DFT results

PBE+U predicts that RbK2FeF6 (space group #14) has a lattice constant a of 6.265 Å, a lattice constant b of 6.527 Å, a lattice constant c of 10.90 Å and a β of the conventional cell of 124.9 °.

DFT-r2SCAN gives NbWGe2Si2 (space group C2/m) a lattice constant a of 8.765 Å, a lattice constant b of 3.299 Å, a lattice constant c of 6.609 Å, a density of 8.950 g/cm³, a mean distance to the nearest neighbour of 2.668 Å and a β of the conventional cell of 111.8 °.

DFT-r2SCAN gives BaCaGeS4 (space group P21/m) a lattice constant a of 6.654 Å, a lattice constant b of 6.755 Å, a lattice constant c of 8.395 Å, a density of 3.495 g/cm³, a mean distance to the nearest neighbour of 2.418 Å and a β of the conventional cell of 107.7 °.

DFT-HSE06 predicts that Pb4MnSe2Te3 (space group I4mm) (-2.4% biaxial strain in the (001) plane) (remark: not the ground state) has a lattice constant a of 4.345 Å, a lattice constant c of 31.43 Å, a density of 7.973 g/cm³, a mean distance to the nearest neighbour of 2.979 Å, a shortest distance from Mn to its first shell of neighbours of 2.671 Å and a longest distance from Mn to its first shell of neighbours of 3.082 Å.

DFT-PBEsol predicts that TaAlCo3Cu (space group #160) has a lattice constant a of 4.726 Å, a lattice constant c of 11.31 Å, a density of 10.21 g/cm³ and a mean distance to the nearest neighbour of 2.448 Å.

DFT-r2SCAN predicts that NaPdAu3C6N6 (space group P312) (at 8 GPa) has a lattice constant a of 5.736 Å, a lattice constant c of 8.321 Å, a density of 6.138 g/cm³, a mean distance to the nearest neighbour of 1.434 Å, a shortest distance from Pd to its first shell of neighbours of 2.129 Å and a longest distance from Pd to its first shell of neighbours of 2.129 Å.

DFT-r2SCAN predicts that Ag12In3Bi (space group #229) has a lattice constant a of 8.461 Å, a density of 10.13 g/cm³, a mean distance to the nearest neighbour of 2.947 Å, a shortest distance from In to its first shell of neighbours of 2.940 Å and a longest distance from In to its first shell of neighbours of 2.992 Å.

DFT-r2SCAN gives SnGe5Se12 (space group C2) (+1% uniaxial strain along [100]) a lattice constant a of 12.57 Å, a lattice constant b of 7.341 Å, a lattice constant c of 13.64 Å, a density of 4.242 g/cm³, a mean distance to the nearest neighbour of 2.379 Å and a shortest distance from Sn to its first shell of neighbours of 2.551 Å.

DFT-r2SCAN predicts that TiTa3B4 (space group #25) (-2.4% uniaxial strain along [001]) has a lattice constant a of 3.140 Å, a lattice constant b of 3.286 Å, a lattice constant c of 8.455 Å, a density of 12.07 g/cm³, a mean distance to the nearest neighbour of 2.128 Å and a shortest distance from Ta to its first shell of neighbours of 2.384 Å.

DFT-PBEsol predicts that MnFe3PdNi3 (space group #44) has a lattice constant a of 3.580 Å, a lattice constant b of 3.583 Å, a lattice constant c of 14.42 Å, a density of 9.068 g/cm³ and a mean distance to the nearest neighbour of 2.498 Å.

DFT-PBEsol gives CaAg2PbSSe3 (space group P1) a lattice constant a of 5.916 Å, a lattice constant b of 6.086 Å, a lattice constant c of 6.406 Å, a density of 6.228 g/cm³, a mean distance to the nearest neighbour of 2.584 Å and a shortest distance from Se to its first shell of neighbours of 2.545 Å.

DFT-r2SCAN gives ScRh4In3 (space group Pmmm) (+3% uniaxial strain along [010]) a lattice constant a of 3.297 Å, a lattice constant b of 4.559 Å, a lattice constant c of 8.861 Å, a density of 9.986 g/cm³, a mean distance to the nearest neighbour of 2.753 Å and a shortest distance from Rh to its first shell of neighbours of 2.744 Å.